crystal, symmetry, system, method, result
cubic VMo₃, Fm3̄m, under 5 GPa, LDA, mean density of states in a window of roughly ±0.2 eV centred on EF 0.539 states/eV per atom; Fermi velocity averaged over the Fermi surface 6.446 10⁵ m/s
tetragonal Sr₂Pt₃LiBi₄, P4̄m2, -, LDA, mean density of states in a window of roughly ±0.2 eV centred on EF 0.389 states/eV per atom